Simulation summary

| Crystal | Symmetry | Theory | Result |
|---|---|---|---|
| K<sub>3</sub>YSi<sub>2</sub>O<sub>7</sub> | P6<sub>3</sub>/mmc, #194 | DFT-r2SCAN | m*<sub>DOS</sub> (electrons) 0.61 mₑ; conduction band effective density of states N<sub>c</sub> at 300 K 1.2e+19 cm⁻³; energy separation between the two lowest conduction bands 0.44 eV; m<sub>h</sub>* 2.2 mₑ; valence band DOS mass 3.8 mₑ; effective density of states at the valence band edge at 300 K 1.9e+20 cm⁻³ |
| MgCdSe2 | P-4m2 | r²SCAN+rVV10 | m*<sub>DOS</sub> (electrons) 0.17 mₑ; conduction band effective density of states N<sub>c</sub> at 300 K 1.8e+18 cm⁻³; energy separation between the two lowest conduction bands 1.60 eV; m<sub>h</sub>* 0.97 mₑ; valence band DOS mass 2.0 mₑ; effective density of states at the valence band edge at 300 K 7.1e+19 cm⁻³ |
| CsBF<sub>4</sub> | Pnma, #62 | DFT-r2SCAN | m*<sub>DOS</sub> (electrons) 0.55 mₑ; conduction band effective density of states N<sub>c</sub> at 300 K 1e+19 cm⁻³; energy separation between the two lowest conduction bands 1.10 eV; m<sub>h</sub>* 30 mₑ; valence band DOS mass 26 mₑ; effective density of states at the valence band edge at 300 K 3.4e+21 cm⁻³ |
| MoTe<sub>2</sub> | P6<sub>3</sub>mc, #186 | r²SCAN+rVV10 | m*<sub>DOS</sub> (electrons) 2.5 mₑ; conduction band effective density of states N<sub>c</sub> at 300 K 9.7e+19 cm⁻³; energy separation between the two lowest conduction bands 0.00 eV; m<sub>h</sub>* 1.5 mₑ; valence band DOS mass 1.5 mₑ; effective density of states at the valence band edge at 300 K 4.8e+19 cm⁻³ |
| ordered Mg<sub>0.75</sub>Cd<sub>0.25</sub>O | Cmmm, #65 | DFT-r2SCAN | m*<sub>DOS</sub> (electrons) 0.31 mₑ; conduction band effective density of states N<sub>c</sub> at 300 K 4.4e+18 cm⁻³; energy separation between the two lowest conduction bands 3.80 eV; m<sub>h</sub>* 1.3 mₑ; valence band DOS mass 5.0 mₑ; effective density of states at the valence band edge at 300 K 2.8e+20 cm⁻³ |
| Ba<sub>2</sub>MgZrS<sub>5</sub> | Cmc2<sub>1</sub>, #36 | r²SCAN+rVV10 | m*<sub>DOS</sub> (electrons) 1.0 mₑ; conduction band effective density of states N<sub>c</sub> at 300 K 2.6e+19 cm⁻³; energy separation between the two lowest conduction bands 0.20 eV; m<sub>h</sub>* 1.4 mₑ; valence band DOS mass 1.4 mₑ; effective density of states at the valence band edge at 300 K 4.3e+19 cm⁻³ |
| MnMoO<sub>3</sub>(SeO<sub>3</sub>)·H<sub>2</sub>O | P-1, #2 | r²SCAN+U | m*<sub>DOS</sub> (electrons) 5.1 mₑ; conduction band effective density of states N<sub>c</sub> at 300 K 2.9e+20 cm⁻³; spacing of the two lowest conduction bands in the spin channel of the CBM 0.17 eV; energy offset to the CBM of the other spin channel 0.08 eV; m<sub>h</sub>* 8.0 mₑ; valence band DOS mass 4.5 mₑ |
| Sc<sub>3</sub>Ag<sub>3</sub>Sb<sub>4</sub> | I-43d, #220 | DFT-r2SCAN | m*<sub>DOS</sub> (electrons) 0.62 mₑ; conduction band effective density of states N<sub>c</sub> at 300 K 1.2e+19 cm⁻³; energy separation between the two lowest conduction bands 0.00 eV; m<sub>h</sub>* 0.92 mₑ; valence band DOS mass 4.5 mₑ; effective density of states at the valence band edge at 300 K 2.4e+20 cm⁻³ |